According to r2SCAN+rVV10, a C atom (in C4H13N2Zr; bonded to 3 H and N; C-N 1.45 Å; one of 3 alike) of the adsorbed product of the step O-Zr(NMe2)3* → O-ZrH(NMe2)2* + MeN=CH2 (earlier: Zr(NMe2)4 binds at O-H and loses NMe2 as HNMe2) on OH-terminated α-cristobalite SiO2(101) bearing 4.9 single Si–OH groups per square nanometer (coverage 0.61 × 10¹⁴ cm⁻²) (remark: the product may have lower forms) has a minimum C–H bond length of 1.09 Å, a longest C–H bond of 1.10 Å and a vertical position with respect to the top non-H surface atom prior to adsorption of 4.0 Å.
At the r2SCAN+rVV10 level, a C atom (bonded to 3 H and C; C-C 1.52 Å) of intact adsorbed acetylacetone (enol) on clean (001)-oriented C54 TiSi2 surface (coverage 0.64 × 10¹⁴ cm⁻²) (remark: the thin slab distorts; the surface is metastable, as it has a lower form) shows a minimum C–H bond length of 1.09 Å, a longest C–H bond of 1.10 Å and a vertical position with respect to the top non-H surface atom prior to adsorption of 2.6 Å.